{"compound": "second transition state in the aqueous cleavage of the In-O bond of [In(OH)3-OSi(OH)3]⁻ (a cluster model of a silicate of In) by H2O2 (keeping its O-O bond)", "system": "3 further explicit waters, etchant at 1 mol/L, a path on which the metal first binds the new group; at this point: 2 H transfers", "method": "ωB97M-V/SMD//B3LYP-D4", "In-O Wiberg bond order (bond to the leaving group)": 0.29}